First-principles data

Compound & Symmetry & System & Functional & Remark & Result \\
\hline
As5 Sc4 Ti1 & - & (100)-oriented slab, thickness ≈ 8 Å, indexed as {310} in the underlying cubic cell & r²SCAN & - & density of states N(E) averaged over approximately E$_F$ ± 0.2 eV 0.403 states/eV per atom \\
gadolinium ditelluride (GdTe$_2$) & P4/nmm, tetragonal & (100) surface, d$_{slab}$ = 6.6 Å & GGA-PBEsol & doubtful & density of states N(E) averaged over approximately E$_F$ ± 0.2 eV 0.645 states/eV per atom \\
C1 N2 Nb1 Ta2(11$\bar{2}$0) slab & P3m1, trigonal & d$_{slab}$ = 7.4 Å & GGA-PBEsol & - & density of states N(E) averaged over approximately E$_F$ ± 0.2 eV 0.579 states/eV per atom \\
PtNi4 & I4/m & - & rMS-RPBEl & - & density of states N(E) averaged over approximately E$_F$ ± 0.2 eV 1.161 states/eV per atom; electron spin polarization in an energy window around E$_F$ -70.13 %; largest atomic spin magnetic moment 0.774 μ_B \\
Au1 S4 V2 & Imm2, orthorhombic & - & r2SCAN+SOC & - & density of states N(E) averaged over approximately E$_F$ ± 0.2 eV 0.697 states/eV per atom \\
Pt2 Ru1 & I4/mmm, tetragonal & - & optB88-vdW & - & density of states N(E) averaged over approximately E$_F$ ± 0.2 eV 1.473 states/eV per atom; Fermi velocity averaged over the Fermi surface 3.838 10⁵ m/s \\
Al1 Ti2(10$\bar{1}$0) slab & P6$_3$/mmc, hexagonal & d$_{slab}$ = 7.8 Å & r2SCAN+rVV10 & - & density of states N(E) averaged over approximately E$_F$ ± 0.2 eV 1.469 states/eV per atom \\
Ag1 Au1 Ca1 In1(110) slab & F$\bar{4}$3m, cubic & d$_{slab}$ = 9.8 Å & SG4 & doubtful & density of states N(E) averaged over approximately E$_F$ ± 0.2 eV 0.501 states/eV per atom \\